Calculated properties

According to RPBE, H diffusion along the Σ19 (116)[1-10] symmetric tilt grain boundary in bcc Mo (remark: the same calculation in r2SCAN missed its lab check) has an Em of interstitial H along [1-10] of 0.15 eV and an Em of interstitial H along [33-1] of 1.08 eV. According to r²SCAN, H diffusion along the coincidence interface of Cu(111) with Ru(0001) (13:12 coincidence cell, rotation angle 16.1°, Ru strained by -2.7% and -2.7%) (remark: this method missed its lab check; an idealized interface) has an Em of interstitial H along [-101] of 0.36 eV and an Em of interstitial H along [1-21] of 0.36 eV.